Computed values

Crystal	Symmetry	Case	Functional	Volume [Å³ per atom]
Hf₂SnSSe₅	P3m1, No. 156	+1% isotropic strain within the (0001) plane	PET-OMAD-S+D3(BJ) (machine-learned potential)	23